When monoclinic PdAu₂Zn₆ (001) in C2/m (7.8 Å thick layer) is calculated with mBEEF, the density of states within about 0.2 eV of the Fermi level is 0.289 states/eV per atom. We ran DFT-LDA on orthorhombic Hf₃Ti₂C₂N₃ (010) in Imm2 (6.7 Å thick layer) and found that its density of states within about 0.2 eV of the Fermi level is 0.285 states/eV per atom. When monoclinic Nb₂NiAs (010) in P2₁/m (5.4 Å thick layer) is calculated with r2SCAN meta-GGA, the density of states within about 0.2 eV of the Fermi level is 0.746 states/eV per atom. We ran N12 on the (11-20) surface of Pd2AgCuIn in R3m (7.2 Å film) (remark: doubtful) and found that its density of states within about 0.2 eV of the Fermi level is 0.481 states/eV per atom. When trigonal NbTi₂C₃ (101̄0) in P3̄m1 (13.3 Å thick layer) is calculated with r2SCAN+SOC, the density of states within about 0.2 eV of the Fermi level is 0.208 states/eV per atom. We ran r2SCAN+SOC on the (010) surface of PdAuBi4 in P21/c (6.8 Å film) (remark: doubtful) and found that its density of states within about 0.2 eV of the Fermi level is 0.423 states/eV per atom. We ran TM on LaRhGe in C2/m and found that its density of states within about 0.2 eV of the Fermi level is 0.483 states/eV per atom. When orthorhombic Zr₃TiVN₅ in Imm2 is calculated with r2SCAN meta-GGA (remark: not the ground state), the density of states within about 0.2 eV of the Fermi level is 0.396 states/eV per atom, the spin polarisation near the Fermi level is 22.53 % and the largest spin moment on one atom is 1.967 μB. When orthorhombic NbVMo₂B₄ in Amm2 is calculated with HISS, the density of states within about 0.2 eV of the Fermi level is 0.327 states/eV per atom. When tetragonal HfZrTi₂As₂ (100) in I4mm (7.5 Å thick layer) is calculated with r2SCAN+SOC, the density of states within about 0.2 eV of the Fermi level is 0.970 states/eV per atom. We ran r2SCAN+SOC on rocksalt yttrium monosulphide (001) in Fm3̄m (10.9 Å thick layer) and found that its density of states within about 0.2 eV of the Fermi level is 0.491 states/eV per atom. We ran N12 on monoclinic Sr₂In₃Bi₂ in C2/m and found that its density of states within about 0.2 eV of the Fermi level is 0.498 states/eV per atom. When the (10-10) surface of Sc3RuPt2 in P-3m1 (7.9 Å film) is calculated with r2SCAN+SOC, the density of states within about 0.2 eV of the Fermi level is 0.535 states/eV per atom. When trigonal CoNiCuAl₂ (112̄0) in P3m1 (5.9 Å thick layer) is calculated with r2SCAN+rVV10, the density of states within about 0.2 eV of the Fermi level is 0.701 states/eV per atom. When monoclinic MnRh₃Pt (010) in P2₁/m (3.8 Å thick layer) is calculated with r2SCAN meta-GGA (remark: not the ground state; doubtful), the density of states within about 0.2 eV of the Fermi level is 0.981 states/eV per atom, the spin polarisation near the Fermi level is 33.68 % and the largest spin moment on one atom is 4.315 μB. We ran DFT (PBEsol) on a (100) slab of tetragonal PrCrO₄ (praseodymium chromate(V)) in I4₁/amd (3.6 Å thick layer) and found that its density of states within about 0.2 eV of the Fermi level is 1.346 states/eV per atom, its spin polarisation near the Fermi level is 100 % and its largest spin moment on one atom is 1.857 μB. We ran DFT-LDA on trigonal Ag₄CuIn₃ in P3m1 and found that its density of states within about 0.2 eV of the Fermi level is 0.318 states/eV per atom. When orthorhombic ZrPd₂Cu (100) in Pmmn (4.6 Å thick layer) is calculated with vdW-DF3-opt1, the density of states within about 0.2 eV of the Fermi level is 0.496 states/eV per atom. When the (11-20) surface of La3P2 in R-3m (6.2 Å film) is calculated with DFT (PBEsol), the density of states within about 0.2 eV of the Fermi level is 1.007 states/eV per atom. We ran r2SCAN meta-GGA on trigonal Y₃PBi₂ (101̄0) in P3̄m1 (14.6 Å thick layer) and found that its density of states within about 0.2 eV of the Fermi level is 0.356 states/eV per atom. We ran r2SCAN meta-GGA on the (110) surface of Ti4CuGa5 in P4/m (4.4 Å film) and found that its density of states within about 0.2 eV of the Fermi level is 1.097 states/eV per atom. When tetragonal YNi₂SiP in I4mm is calculated with vdW-DF-cx, the density of states within about 0.2 eV of the Fermi level is 0.429 states/eV per atom, the shear modulus (Hill average) is 87.15 GPa, the Young's modulus (Hill average) is 220.4 GPa, the elastic constant C11 is 265.6 GPa, the elastic constant C12 is 76.72 GPa and the elastic constant C13 is 114.6 GPa. When orthorhombic Zr₃AlN (110) in Cmcm (9.6 Å thick layer) is calculated with HSE06 hybrid DFT, the density of states within about 0.2 eV of the Fermi level is 0.566 states/eV per atom. When rhombohedral Ba₂PtGa (112̄0) in R3m (6.7 Å thick layer) is calculated with DFT (PBEsol), the density of states within about 0.2 eV of the Fermi level is 1.135 states/eV per atom.